compound & system & functional & remark & result \\
\hline
the reaction MoH2Cp2* → MoHCp2* + H* on Mo(110) precovered with 10.3 CO per nm² & 1.75 nm² cell & optB88-vdW//rev-vdW-DF2 & the same calculation in rev-vdW-DF2 missed its lab check on clean surfaces' barriers; any barrier to entering the layer is left out & transition-state level on the energy profile, with the gas-phase reactant as zero -1.07 eV \\
the reaction HCOOH* → COOH* + H* on Ir(111) precovered with 1.9 (MeCp) per nm² & 1.61 nm² cell & r²SCAN+rVV10//rev-vdW-DF2 & the same calculation in rev-vdW-DF2 missed its lab check on clean surfaces' barriers; any barrier to entering the layer is left out & transition-state level on the energy profile, with the gas-phase reactant as zero -0.50 eV \\
reaction Ru(cymene)(tmm)* → Ru(cyclo[C(CH(CH3)2)CHCHC(CH2)CHCH])(tmm)* + H* on Ru(0001) precovered with 7.5 NH per nm² & 1.59 nm² cell, cymene: p-cymene, tmm: trimethylenemethane & rev-vdW-DF2 & this method missed its lab check on clean surfaces' barriers; the layer has a lower arrangement that the search missed; any barrier to entering the layer is left out & transition-state level on the energy profile, with the gas-phase reactant as zero -0.22 eV \\
the reaction Rh(EtCp)(cod)* → Rh(cyclo[C(CHCH3)CHCHCHCH])(cod)* + H* on Rh(211) precovered with 7.3 CO per nm² & 1.78 nm² cell, cod: 1,5-cyclooctadiene & RPBE//rev-vdW-DF2 & the barrier may be too high, as the path starts above the reactants' lowest state & transition-state level on the energy profile, with the gas-phase reactant as zero 4.71 eV; ΔE$_{TS}$ relative to the clean surface (gas-phase reference for both) 3.68 eV \\